Q: What does scalar-relativistic r2SCAN give for a free pair of neutral chlorine and silver atoms (lowest electronic state found, spin-unrestricted)?
A: The ⟨S²⟩ value at R = 0.6 Å is 0.00, the ⟨S²⟩ value at R = 0.7 Å is 0.00, the ⟨S²⟩ value at R = 0.8 Å is 0.00, the ⟨S²⟩ value at R = 0.9 Å is 0.00, the ⟨S²⟩ value at R = 1 Å is 0.00 and the ⟨S²⟩ value at R = 1.1 Å is 0.00.

Task: estimate the scalar-relativistic r2SCAN result for a free pair of neutral copper and cesium atoms (lowest electronic state found, spin-unrestricted) (remark: the basis may hold a barely bound electron too tightly).
Answer: ⟨S²⟩ value at R = 0.4 Å 0.00

Q: What does scalar-relativistic r2SCAN give for a free pair of neutral aluminum and ruthenium atoms (lowest electronic state found, spin-unrestricted)?
A: The ⟨S²⟩ value at R = 0.5 Å is 0.76, the ⟨S²⟩ value at R = 0.6 Å is 0.87, the ⟨S²⟩ value at R = 0.7 Å is 1.13, the ⟨S²⟩ value at R = 0.8 Å is 0.76, the ⟨S²⟩ value at R = 0.9 Å is 0.77 and the ⟨S²⟩ value at R = 1 Å is 0.76.

Task: estimate the scalar-relativistic r2SCAN result for an isolated pair of neutral Cl and Lu atoms (lowest electronic state found, spin-unrestricted).
Answer: ⟨S²⟩ value at R = 0.3 Å 0.00, ⟨S²⟩ value at R = 0.35 Å 0.00, ⟨S²⟩ value at R = 0.4 Å 0.00, ⟨S²⟩ value at R = 0.45 Å 2.00, ⟨S²⟩ value at R = 0.5 Å 0.00 and ⟨S²⟩ value at R = 0.6 Å 0.00

Q: What does scalar-relativistic r2SCAN give for a free pair of neutral zirconium and mercury atoms (lowest electronic state found, spin-unrestricted)?
A: The ⟨S²⟩ value at R = 0.8 Å is 2.01, the ⟨S²⟩ value at R = 0.9 Å is 2.01, the ⟨S²⟩ value at R = 1 Å is 6.02, the ⟨S²⟩ value at R = 1.1 Å is 6.02, the ⟨S²⟩ value at R = 1.2 Å is 6.01 and the ⟨S²⟩ value at R = 1.3 Å is 6.01.

Task: estimate the scalar-relativistic r2SCAN result for a free pair of neutral fluorine and osmium atoms (lowest electronic state found, spin-unrestricted).
Answer: ⟨S²⟩ value at R = 0.5 Å 3.76, ⟨S²⟩ value at R = 0.6 Å 3.76, ⟨S²⟩ value at R = 0.7 Å 0.77, ⟨S²⟩ value at R = 0.8 Å 0.76, ⟨S²⟩ value at R = 0.9 Å 0.76 and ⟨S²⟩ value at R = 1 Å 0.76

Task: estimate the scalar-relativistic r2SCAN result for a free pair of neutral argon and iron atoms (lowest electronic state found, spin-unrestricted).
Answer: ⟨S²⟩ value at R = 1.1 Å 2.01, ⟨S²⟩ value at R = 1.2 Å 2.01, ⟨S²⟩ value at R = 1.3 Å 2.01, ⟨S²⟩ value at R = 1.4 Å 2.01, ⟨S²⟩ value at R = 1.5 Å 2.02 and ⟨S²⟩ value at R = 1.6 Å 2.28

Task: estimate the scalar-relativistic r2SCAN result for a free pair of neutral phosphorus and iodine atoms (lowest electronic state found, spin-unrestricted).
Answer: ⟨S²⟩ value at R = 2 Å 2.01 and ⟨S²⟩ value at R = 2.2 Å 2.01

Task: estimate the scalar-relativistic r2SCAN result for a free pair of neutral nickel and cadmium atoms (lowest electronic state found, spin-unrestricted).
Answer: ⟨S²⟩ value at R = 0.3 Å 1.00, ⟨S²⟩ value at R = 0.35 Å 2.02, ⟨S²⟩ value at R = 0.4 Å 2.03, ⟨S²⟩ value at R = 0.45 Å 2.25, ⟨S²⟩ value at R = 0.5 Å 0.00 and ⟨S²⟩ value at R = 0.6 Å 0.00

Q: What does scalar-relativistic r2SCAN give for a free pair of neutral iron and nickel atoms (lowest electronic state found, spin-unrestricted)?
A: The ⟨S²⟩ value at R = 1.2 Å is 2.12, the ⟨S²⟩ value at R = 1.3 Å is 6.03, the ⟨S²⟩ value at R = 1.4 Å is 6.04, the ⟨S²⟩ value at R = 1.5 Å is 6.05, the ⟨S²⟩ value at R = 1.6 Å is 6.05 and the ⟨S²⟩ value at R = 1.8 Å is 6.08.

Q: What does scalar-relativistic r2SCAN give for a free pair of neutral selenium and tin atoms (lowest electronic state found, spin-unrestricted)?
A: The ⟨S²⟩ value at R = 2.2 Å is 0.00.

Q: What does scalar-relativistic r2SCAN give for a free pair of neutral boron and tin atoms (lowest electronic state found, spin-unrestricted)?
A: The ⟨S²⟩ value at R = 1.5 Å is 0.76, the ⟨S²⟩ value at R = 1.6 Å is 0.78, the ⟨S²⟩ value at R = 1.8 Å is 3.75 and the ⟨S²⟩ value at R = 2 Å is 3.75.

Task: estimate the scalar-relativistic r2SCAN result for a free pair of neutral magnesium and rubidium atoms (lowest electronic state found, spin-unrestricted).
Answer: ⟨S²⟩ value at R = 1.1 Å 0.85, ⟨S²⟩ value at R = 1.2 Å 0.82, ⟨S²⟩ value at R = 1.3 Å 0.81, ⟨S²⟩ value at R = 1.4 Å 0.80, ⟨S²⟩ value at R = 1.5 Å 0.79 and ⟨S²⟩ value at R = 1.6 Å 0.79

Q: What does scalar-relativistic r2SCAN give for a free pair of neutral sodium and scandium atoms (lowest electronic state found, spin-unrestricted)?
A: The ⟨S²⟩ value at R = 2.6 Å is 2.16 and the ⟨S²⟩ value at R = 2.8 Å is 2.02.

Task: estimate the scalar-relativistic r2SCAN result for a free pair of neutral chromium and technetium atoms (lowest electronic state found, spin-unrestricted).
Answer: ⟨S²⟩ value at R = 0.25 Å 0.75, ⟨S²⟩ value at R = 0.3 Å 0.77, ⟨S²⟩ value at R = 0.35 Å 0.75, ⟨S²⟩ value at R = 0.4 Å 0.76, ⟨S²⟩ value at R = 0.45 Å 0.78 and ⟨S²⟩ value at R = 0.5 Å 3.76

Task: estimate the scalar-relativistic r2SCAN result for an isolated pair of neutral Ca and I atoms (lowest electronic state found, spin-unrestricted).
Answer: ⟨S²⟩ value at R = 1.2 Å 3.76, ⟨S²⟩ value at R = 1.3 Å 0.79, ⟨S²⟩ value at R = 1.4 Å 0.87, ⟨S²⟩ value at R = 1.5 Å 0.75, ⟨S²⟩ value at R = 1.6 Å 0.75 and ⟨S²⟩ value at R = 1.8 Å 0.75

Q: What does scalar-relativistic r2SCAN give for an isolated pair of neutral Ga and Lu atoms (lowest electronic state found, spin-unrestricted)?
A: The ⟨S²⟩ value at R = 0.35 Å is 2.30, the ⟨S²⟩ value at R = 0.4 Å is 2.04, the ⟨S²⟩ value at R = 0.45 Å is 2.01, the ⟨S²⟩ value at R = 0.5 Å is 2.01, the ⟨S²⟩ value at R = 0.6 Å is 6.01 and the ⟨S²⟩ value at R = 0.7 Å is 6.02.

Q: What does scalar-relativistic r2SCAN give for a free pair of neutral calcium and cobalt atoms (lowest electronic state found, spin-unrestricted)?
A: The ⟨S²⟩ value at R = 0.2 Å is 3.77, the ⟨S²⟩ value at R = 0.25 Å is 0.76, the ⟨S²⟩ value at R = 0.3 Å is 0.77, the ⟨S²⟩ value at R = 0.35 Å is 0.76, the ⟨S²⟩ value at R = 0.4 Å is 3.75 and the ⟨S²⟩ value at R = 0.45 Å is 3.75.

Q: What does scalar-relativistic r2SCAN give for a free pair of neutral ruthenium and antimony atoms (lowest electronic state found, spin-unrestricted)?
A: The ⟨S²⟩ value at R = 0.8 Å is 0.76, the ⟨S²⟩ value at R = 0.9 Å is 3.76, the ⟨S²⟩ value at R = 1 Å is 3.76, the ⟨S²⟩ value at R = 1.1 Å is 3.76, the ⟨S²⟩ value at R = 1.2 Å is 3.76 and the ⟨S²⟩ value at R = 1.3 Å is 0.81.

Q: What does scalar-relativistic r2SCAN give for a free pair of neutral lithium and osmium atoms (lowest electronic state found, spin-unrestricted)?
A: The ⟨S²⟩ value at R = 0.4 Å is 0.75, the ⟨S²⟩ value at R = 0.45 Å is 0.75, the ⟨S²⟩ value at R = 0.5 Å is 0.75, the ⟨S²⟩ value at R = 0.6 Å is 0.75, the ⟨S²⟩ value at R = 0.7 Å is 0.75 and the ⟨S²⟩ value at R = 0.8 Å is 0.76.

Task: estimate the scalar-relativistic r2SCAN result for a free pair of neutral magnesium and antimony atoms (lowest electronic state found, spin-unrestricted) (remark: the basis may hold a barely bound electron too tightly).
Answer: ⟨S²⟩ value at R = 0.4 Å 0.75

Q: What does scalar-relativistic r2SCAN give for a free pair of neutral xenon and barium atoms (lowest electronic state found, spin-unrestricted)?
A: The ⟨S²⟩ value at R = 0.35 Å is 2.01, the ⟨S²⟩ value at R = 0.4 Å is 0.00, the ⟨S²⟩ value at R = 0.45 Å is 0.00, the ⟨S²⟩ value at R = 0.5 Å is 2.01, the ⟨S²⟩ value at R = 0.6 Å is 2.00 and the ⟨S²⟩ value at R = 0.7 Å is 2.01.

Task: estimate the scalar-relativistic r2SCAN result for a free pair of neutral arsenic and iodine atoms (lowest electronic state found, spin-unrestricted).
Answer: ⟨S²⟩ value at R = 0.7 Å 2.02, ⟨S²⟩ value at R = 0.8 Å 2.02, ⟨S²⟩ value at R = 0.9 Å 2.02, ⟨S²⟩ value at R = 1 Å 2.01, ⟨S²⟩ value at R = 1.1 Å 2.01 and ⟨S²⟩ value at R = 1.2 Å 2.01

Q: What does scalar-relativistic r2SCAN give for an isolated pair of neutral Sc and Rh atoms (lowest electronic state found, spin-unrestricted)?
A: The ⟨S²⟩ value at R = 1.2 Å is 0.00, the ⟨S²⟩ value at R = 1.3 Å is 0.00, the ⟨S²⟩ value at R = 1.4 Å is 0.00, the ⟨S²⟩ value at R = 1.5 Å is 0.05, the ⟨S²⟩ value at R = 1.6 Å is 0.00 and the ⟨S²⟩ value at R = 1.8 Å is 0.00.

Task: estimate the scalar-relativistic r2SCAN result for a free pair of neutral antimony and hafnium atoms (lowest electronic state found, spin-unrestricted).
Answer: ⟨S²⟩ value at R = 0.4 Å 0.75, ⟨S²⟩ value at R = 0.45 Å 0.75, ⟨S²⟩ value at R = 0.5 Å 0.76, ⟨S²⟩ value at R = 0.6 Å 0.76, ⟨S²⟩ value at R = 0.7 Å 0.76 and ⟨S²⟩ value at R = 0.8 Å 0.76

Q: What does scalar-relativistic r2SCAN give for an isolated pair of neutral S and K atoms (lowest electronic state found, spin-unrestricted)?
A: The ⟨S²⟩ value at R = 0.45 Å is 0.75, the ⟨S²⟩ value at R = 0.5 Å is 0.75, the ⟨S²⟩ value at R = 0.6 Å is 0.75, the ⟨S²⟩ value at R = 0.7 Å is 3.76, the ⟨S²⟩ value at R = 0.8 Å is 3.87 and the ⟨S²⟩ value at R = 0.9 Å is 0.75.

Task: estimate the scalar-relativistic r2SCAN result for a free pair of neutral zinc and krypton atoms (lowest electronic state found, spin-unrestricted).
Answer: ⟨S²⟩ value at R = 0.25 Å 0.00, ⟨S²⟩ value at R = 0.3 Å 2.01, ⟨S²⟩ value at R = 0.35 Å 2.01, ⟨S²⟩ value at R = 0.4 Å 2.01, ⟨S²⟩ value at R = 0.45 Å 2.00 and ⟨S²⟩ value at R = 0.5 Å 2.00

Task: estimate the scalar-relativistic r2SCAN result for a free pair of neutral neon and germanium atoms (lowest electronic state found, spin-unrestricted).
Answer: ⟨S²⟩ value at R = 1 Å 2.01, ⟨S²⟩ value at R = 1.1 Å 2.01, ⟨S²⟩ value at R = 1.2 Å 2.01, ⟨S²⟩ value at R = 1.3 Å 2.01, ⟨S²⟩ value at R = 1.4 Å 2.01 and ⟨S²⟩ value at R = 1.5 Å 2.01

Task: estimate the scalar-relativistic r2SCAN result for an isolated pair of neutral Si and Bi atoms (lowest electronic state found, spin-unrestricted).
Answer: ⟨S²⟩ value at R = 2 Å 0.76 and ⟨S²⟩ value at R = 2.2 Å 0.76

Task: estimate the scalar-relativistic r2SCAN result for a free pair of neutral beryllium and palladium atoms (lowest electronic state found, spin-unrestricted).
Answer: ⟨S²⟩ value at R = 1.5 Å 0.00 and ⟨S²⟩ value at R = 1.6 Å 0.00

Task: estimate the scalar-relativistic r2SCAN result for a free pair of neutral cobalt and mercury atoms (lowest electronic state found, spin-unrestricted).
Answer: ⟨S²⟩ value at R = 0.35 Å 0.75, ⟨S²⟩ value at R = 0.4 Å 0.76, ⟨S²⟩ value at R = 0.45 Å 0.76, ⟨S²⟩ value at R = 0.5 Å 0.76, ⟨S²⟩ value at R = 0.6 Å 0.76 and ⟨S²⟩ value at R = 0.7 Å 0.76

Q: What does scalar-relativistic r2SCAN give for a free pair of neutral scandium and rhenium atoms (lowest electronic state found, spin-unrestricted)?
A: The ⟨S²⟩ value at R = 1.3 Å is 0.00, the ⟨S²⟩ value at R = 1.4 Å is 0.00, the ⟨S²⟩ value at R = 1.5 Å is 0.00, the ⟨S²⟩ value at R = 1.6 Å is 2.01, the ⟨S²⟩ value at R = 1.8 Å is 2.03 and the ⟨S²⟩ value at R = 2 Å is 2.23.